DFT results

crystal & space group & system & functional & largest persistent d-electron local moment in the paramagnet [μ_B] & max. instantaneous d moment [μ_B] \\
\hline
Mn$_2$Ni$_5$Pt$_3$ & P4/mmm & Pd replacing Ni (Pd$_{Ni}$) (site 2 of 3), x_Pd = 20% & PBEsol+DMFT & 3.668 & 3.800 \\